DFT results

When the (010) face of orthorhombic HfWRe [Cmcm, #63] is calculated with DFT-r2SCAN, the surface energy is 2.72 J/m2.